Simulation summary

With DFT (r2SCAN), we obtain for an O atom (bonded to 2 Ga and 1 Zn; 2.46 Å from the defect) at an O vacancy holding two H (charge 0; as two H on metals; the missing O was bonded to 1 Ga and 3 Zn; nearest metals Ga at 1.6 Å, Zn at 2.1 Å, Zn at 2.2 Å, Zn at 2.7 Å and Zn at 3.4 Å) in amorphous In-Ga-Zn oxide (In:Ga:Zn = 1:3:6) (remark: not checked against measurements; a learned potential made the glass; with the core hole its sign may differ) an O 1s binding energy shift in the initial-state approximation, relative to the O mean in the pristine film of -0.25 eV and an initial-state ΔBE(O 1s) vs. the same atom without the defect of -0.06 eV.

Calculations on Ge on La's site next to a vacancy of O in hexagonal La2O3 (space group P-3m1) (charge 0, spin 1/2, on the O site with 4 La at a mean 2.39 Å, about Cs symmetry, nucleus: La with 6 O at 2.36 to 2.56 Å, 3.97 Å from the atom with the most spin, mean of 2 alike) with DD-PBE0 on HSE06 geometries (remark: this charge is never the stable one; the isotropic part lacks core polarization) yield a ¹³⁹La isotropic hyperfine coupling constant of 30.0 MHz and a b(¹³⁹La) (A∥ = a_iso + 2b) of 5.17 MHz.

With r2SCAN+rVV10//rev-vdW-DF2, we obtain for the reaction MoI4* + Si* → MoI3* + SiI* on Mo(110) precovered with 10.7 Si per nm² (1.12 nm² cell) (remark: the same calculation in rev-vdW-DF2 missed its lab check on clean surfaces' barriers; an adsorbed state may be short-lived; a lower path, on which other bonds change too, may exist) an E_act vs. separately adsorbed reactants of 0.58 eV.

With DFT (r2SCAN), we obtain for an O atom (bonded to 2 Hf at 2.10 to 2.11 Å and 2 Mo at 2.12 to 2.18 Å; 2.6 Å from the defect's centre; 1.7 Å into the monoclinic HfO2(010) from the electrode's outer plane) at interstitial O (1.5 Å outside the electrode's outer plane) in a stack of monoclinic-phase HfO2(010) capacitor with Mo(110) electrodes and 5.6 excess O atoms per nm² (remark: one small model of the interface) a ground-state QTAIM charge of O of -1.28 e and an electron gain on the core-hole atom in bands within about 1 eV of the Fermi level of -0.02.

With optB86b-vdW on r2SCAN geometries, we obtain for antimony replacing nitrogen in NTi2 (space group P42/mnm) (chemical potentials bounded by the elemental phases or spontaneous vacancy formation, competing compounds not considered) (remark: not checked against measurements) a dissolution energy of Sb from bulk Sb (Ti-rich) of 4.66 eV and a dissolution energy of Sb from bulk Sb (N-rich) of 9.01 eV.

With DD-RSH-CAM, we obtain for cobalt at an interstitial site in CN4Si2 (space group Aea2) (remark: a lower state may be missing; less sure for a partly filled d or f shell; this method missed its lab check) a charge-state transition level (2+/1+) referenced to the VBM of 3.67 eV, a charge-state transition level (2+/1+) under the CBM of 3.79 eV, a charge-state transition level (1+/1-) referenced to the VBM of 5.10 eV, a charge-state transition level (1+/1-) under the CBM of 2.36 eV, a charge-state transition level (1-/2-) referenced to the VBM of 5.75 eV and a charge-state transition level (1-/2-) under the CBM of 1.71 eV.

With r2SCAN+rVV10, we obtain for the etch step CH3Cl(g) → CH3 (on 3 Ta) + Cl (on 3 Ta) (CH3Cl breaking its C-Cl bond) on Ta-terminated θ-TaN(0001) slab, bare (in-plane supercell area: 0.89 nm2) (remark: not checked against measurements; its electronic state is in doubt; the surface is metastable, as it has a lower form) an activation barrier relative to the adsorbed state of 0.03 eV and a relative energy of the transition state, with the separated reactants as zero of -1.10 eV.

With r2SCAN+rVV10, we obtain for a single H atom on a freestanding h-BN monolayer with one N vacancy (where it lands from above, the relaxed defect's two sides differing and one being called the upper) a largest harmonic wavenumber from the guest-only partial Hessian (sheet frozen) of 2455 1/cm, an ω_harm of the guest (2nd highest mode, fixed sheet) of 1053 1/cm and a fixed-sheet ν̃_harm of the 3rd highest guest mode of 824 1/cm.

With r2SCAN+rVV10, we obtain for polar orthorhombic (Pca21) HfO2 with La on 6.25% of the cation sites and compensating vacancies on 1.56% of the O sites ((001) thin film under 0% biaxial strain, one quasirandom Hf30La2O63 supercell) (remark: not checked against measurements) a one third of the trace of the static dielectric tensor at fixed strain of 21.9, a static dielectric constant normal to the film at fixed strain of 23.0, an orientationally averaged ε∞ of 4.71, a κ along the long axis a (static, fixed strain) of 19.8, a strain-clamped static dielectric constant εbb of 23.1 and a κ along the polar axis c (static, fixed strain) of 23.0.

Calculations on a pair made of gallium replacing aluminum and an oxygen-site vacancy in α-Al2O3 (space group R-3c) (charge +1, spin 1/2, about C1 symmetry, nucleus: O with 3 Al at 1.86 to 1.97 Å and 1 Ga at 1.90 Å, 1.9 Å from the atom with the most spin) with hybrid DFT (HSE06) (remark: this charge is never the stable one) yield a ¹⁷O hyperfine coupling (Axx + Ayy + Azz)/3 of -20.2 MHz, an A_dip(¹⁷O) (A∥ = A_iso + 2A_dip) of -5.98 MHz, a Voronoi spin population of the atom of 0.035 electrons, a s contribution to the site's PAW-sphere spin magnetisation of 0.002 electrons and a p-orbital spin population in the atom's PAW sphere of 0.028 electrons.

Calculations on a pair made of beryllium replacing aluminum and magnesium replacing aluminum in AlN (charge 0, spin 1, about C1 symmetry, nucleus: Al with 4 N at 1.83 to 1.89 Å, 1.89 Å from the atom with the most spin) with DD-PBE0 on HSE06 geometries (remark: the isotropic part lacks core polarization) yield an isotropic hyperfine parameter a for ²⁷Al of -13.3 MHz and a b(²⁷Al) = (A∥ − A_iso)/2 of 0.39 MHz.

Calculations on a vacuum-separated ZrO2 (001) slab containing 6 cation layers and constructed from the monoclinic structure (space group P21/c) (2×1 cell, bare, 1 Be on Zr sites and 1 O vacancy per 54 Å² cell, dopants in the middle layers) with one-shot HSE06 on r2SCAN+rVV10 orbitals and geometries (remark: not checked against measurements; the doped film is only metastable) yield an energy of solution per Be ion, wurtzite BeO taken up, monoclinic ZrO2 given off of 2.441 eV per Be.

With r2SCAN on HSE06 geometries, we obtain for magnesium replacing boron in h-BN (at the measured lattice, charge 0, spin 1/2, about C1 symmetry, nucleus: B with 3 N at 1.39 to 1.47 Å, 3.02 Å from the atom with the most spin) an e²qQ/h for ¹¹B of 3.80 MHz and a Voronoi spin population of the atom of -0.001 electrons.

With PBEsol on r2SCAN geometries, we obtain for an extra W atom in porous organosilicate glass (SiCOH) with two methyl groups to three Si (net charge +1, mean of the cells) (remark: not checked against measurements; the glass is a bond-switching model; a saddle is unconfirmed; an electronic state is unsure; a lower path may be missing) a migration energy barrier to a distance of 10 Å, referenced to the lowest site of 2.46 eV.

With LAK on r2SCAN geometries, we obtain for a Ga atom (bonded to 4 O; 3.65 Å from the defect) at an O vacancy (charge +2; the missing O was bonded to 2 In and 1 Ga; nearest metals Ga at 2.0 Å, In at 2.4 Å, In at 2.4 Å, Zn at 3.1 Å and Ga at 3.3 Å) in amorphous phase of In-Ga-Zn-O with 2:1:2 cation stoichiometry (remark: such values missed their lab check; a learned potential made the glass; the sign means little, as η is near 1) a quadrupole interaction constant C_Q of the ⁷¹Ga nucleus of 7.4 MHz.

With transition-state theory on r2SCAN+rVV10, we obtain for the reaction GeH2C4H9* → GeH3* + CH2C(CH3)2(g) (β-hydride elimination; the group's β H atom goes to the Ge atom that bore the alkyl) at the two atoms of one dimer (Ge-GeH2C4H9 and Ge-H) on otherwise H-covered Si(001)-2×1, with its top layer of Ge (computational cell spanning 2.36 nm^2) (remark: not checked against measurements) a base-10 logarithm of the rate constant in s⁻¹ for crossing the activation barrier at 400 °C of -10.1, a base-10 logarithm of the rate constant in s⁻¹ for crossing the activation barrier at 600 °C of -4.7, a base-10 logarithm of the rate constant in s⁻¹ for crossing the activation barrier at 800 °C of -1.3 and a base-10 logarithm of the rate constant in s⁻¹ for crossing the activation barrier at 1000 °C of 1.1.

Calculations on gaseous SiF2BrI (name: bromodifluoroiodosilane) with G0W0@ωB97X-D3(BJ)//ωB97X-D3(BJ) yield a binding energy of occupied level 7, counted from the highest, with levels of like energy grouped of 16.4 eV, a binding energy of occupied level 8, counted from the highest, with levels of like energy grouped of 17.3 eV, a binding energy of occupied level 9, counted from the highest, with levels of like energy grouped of 18.2 eV and a binding energy of occupied level 10, counted from the highest, with levels of like energy grouped of 19.8 eV.

With RPBE//rev-vdW-DF2, we obtain for Ir(CH2CHCH2)(CO)3 on O-precovered Ir(111) (7.4 O/nm²) (periodic surface cell of 1.61 square nanometres) (remark: the same calculation in rev-vdW-DF2 missed its lab check on clean surfaces; a ligand is bound by another atom than usual; an adsorbed state may be short-lived; a bond is so stretched that an adsorbate may be little more than its pieces; it may split as it lands) an adsorption energy relative to that on the clean surface (positive = destabilized) of 1.61 eV.

Calculations on a surface Ru atom (bonded to O and 9 Ru, and to O of the adsorbate; 0.9 Å below the adsorbate-free surface's top heavy atom) beside intact adsorbed Hf(MeCp)2Me(OMe) on (2×2)-O/Ru(0001) (0.25 ML, hcp hollow) (adsorbed at an areal density of 0.57/nm²) with r2SCAN+rVV10 (remark: at best metastable, as a reacted form is lower) yield a Ru-O bond distance of 2.12 angstrom, a shortest Ru–Ru bond length of 2.55 angstrom, a maximum Ru–Ru bond length of 2.92 angstrom and an interatomic distance of the Ru-O bond (substrate to adsorbate) of 2.21 angstrom.

With hybrid DFT (HSE06), we obtain for nitrogen incorporated in place of oxygen in an amorphous oxide of In, Ga and Zn in the atomic ratio 2:2:1 (3-fold O site, pre-defect distances 1.85/1.86 Å to Ga and 2.25 Å to In) (remark: a learned potential made the glass; not checked against measurements, and a related check on crystals missed; a single hole may be bound too weakly; one site in one model; includes a lasting rearrangement of the glass) a defect correlation energy U_eff of 0.04 eV.

With RPBE ΔSCF on r2SCAN+rVV10 geometries, we obtain for a surface Ti atom (bonded to 7 Si, and to N of the adsorbate; 0.2 Å above the adsorbate-free surface's top heavy atom; one of 2 alike) beside intact adsorbed Ta(NtBu)(NEt2)3 on bare C54-TiSi2(001) (coverage 0.64 per nm²) (remark: its lab check passed, but had no case like this; the thin slab distorts; the surface is metastable, as it has a lower form; partly dissociated, with a bond stretched by over 18%; its calibration, in a metal, may not carry over; at best metastable, as a reacted form is lower; a bond of the surface opens) an EB(Ti 2p3/2) (EF = 0, calibrated to one experimental line) of 454.07 eV.

Calculations on one impact of a neutral 50 eV Ar atom on a-Si3N4 with F and NH after structural rearrangement (incident at 75° from the normal, on a line that passes 1.95 Å from F 0.4 Å below the top and 1.99 Å from H 0.7 Å above the top, slab at 0 K, depths below the host's highest atom, negative above it) with r2SCAN molecular dynamics (remark: one trajectory, not a mean; a learned potential made the glass) yield a projectile depth at 25.9 fs of -2.24 angstrom, a projectile depth at 30.1 fs of -2.08 angstrom, a projectile depth at 55.5 fs of -1.27 angstrom, a projectile depth at 76.8 fs of -0.79 angstrom, a projectile depth at 100.2 fs of -1.07 angstrom and a projectile depth at 127.9 fs of -1.63 angstrom.

With DFT (r2SCAN), we obtain for ruthenium replacing gold in Al2Au (space group Fm-3m) a partial charge on ruthenium from Bader analysis of -4.71 e, a Ru magnetic moment of 0 μB, a V_rel of -1.9 Å³ and a shortest ruthenium-aluminum distance of 2.50 angstrom.

With ωB97M-V//ωB97X-D3(BJ), we obtain for the gas-phase ligand exchange MoH2(EtCp)2 + Zn(C2H5)2 → MoH(C2H5)(EtCp)2 + ZnH(C2H5) (remark: not checked against measurements) a ΔHr(T = 298 K) of 44.9 kJ/mol, a ΔG of reaction at 100 °C and 1 bar of 57.4 kJ/mol, a ΔG of reaction at 200 °C and 1 bar of 60.0 kJ/mol, a ΔG of reaction at 300 °C and 1 bar of 62.3 kJ/mol and a ΔG of reaction at 400 °C and 1 bar of 64.6 kJ/mol.